Calculated properties

- Cs2KMoBrCl5 in I4mm: HSE (remark: doubtful) electron band mass 1.84 m_0
- Ni$_{3}$Fr$_{2}$Te$_{4}$ in Fmmm: r2SCAN+rVV10 electron band mass 0.73 m_0
- BiScSb$_{2}$Se$_{6}$ in Cm, sheet, number of layers: 1: r2SCAN+D3(BJ) electron band mass 0.22 m_0
- Al$_{5}$P$_{2}$As$_{2}$Sb in R3m: revTPSS electron band mass 0.31 m_0